Simulation summary

a-Hf$_{0.5}$Si$_{0.4}$Nb$_{0.1}$O$_{2.05}$ by r2SCAN+rVV10 (remark: a learned potential made the glass) -> dens. 5.85 g/cm^3
amorphous Sb22Si13Ge12Se32.9S20.1 by a learned potential -> ρ$_{mass}$ 3.993 g/cm^3, number density n 33.602 atoms/nm³, ⟨r⟩ 2.784